First-principles data

| Formula | Case | Method | Remark | Energy of substitution [eV] |
|---|---|---|---|---|
| tetragonal zircon VBiO₄ | bismuth-site arsenic (As_Bi), 1 in 6 | optB88-vdW | doubtful: it includes the strain energy of another functional's geometry | 1.77 |